Calculated properties

Formula; Symmetry; Case; Theory; Remark; Result
CoNi₃Si₈; C2/m; -; DFT (PBE); doubtful: it includes the strain energy of another functional's geometry; ΔHf -0.4 eV per atom
CoMoTa₂; Fm-3m; -; PET-OMat-S (machine-learned potential); -; mean atomic volume 16 A^3/atom
MoS2; -; sheet, two layers, parallel, S over S; MS2; -; electron affinity 4.3 eV
body-centered tetragonal In; -; -; DFT (LDA); -; ρλ along the c-axis 7.857 10⁻¹⁶ Ω m²
S₂Zr; -; ultrathin sheet, bilayer, 180° twist, S on top of S; DFT (LDA); -; interlayer binding energy Eb of the two sheets 0.111 J m-2
GeSi₃Ta₂TiZr; Pm; (1,1) superlattice; MS2; -; D(E) averaged from about 0.4 eV below to about 0.4 eV above EF 0.524 states/eV per atom
CuNiInSb; Pm; 1 + 1 superlattice; DFT (r2SCAN); doubtful: it includes the strain energy of another functional's geometry; ΔHf 0.0 eV per atom
BaBrP; Cc; -; DFT (LDA); doubtful: the gap is so narrow that the bands may be inverted; direction-averaged hole mass mh (harmonic mean) 1.036 m_0